Rh4Cu (R-3m), (10-11) surface, 6.9 Å film by PBEsol => surface energy 2.71 J/m2
orthorhombic BNZr2(001) slab (Cmcm), 8.0 Å film by BEEF-vdW (remark: doubtful: it includes the strain energy of another functional's geometry) => surface energy 2.60 J/m2
orthorhombic Ba2In4IrPd(010) slab (Amm2), 6.8 Å film by PET-OMat-S (machine-learned potential) => surface energy 0.67 J/m2
rhombohedral CsF6I(11-20) slab (R-3), 16.2 Å film by PBEsol => surface energy 0.04 J/m2
orthorhombic Ga5Ir6Ni(001) slab (Immm), 6.4 Å film by PBEsol => surface energy 1.63 J/m2
BaAu5 (P6/mmm), (10-10) surface, 16.0 Å film by HSE06 (remark: doubtful: it includes the strain energy of another functional's geometry) => surface energy 0.83 J/m2
triclinic MgO3Ti(100) slab (P-1), 10.0 Å film by rigid-ion Morse (force field) => surface energy 0.78 J/m2
rhombohedral CoNi2Zn(11-20) slab (R-3m), 6.3 Å film by MACE-MPA-0 (machine-learned potential) => surface energy 2.01 J/m2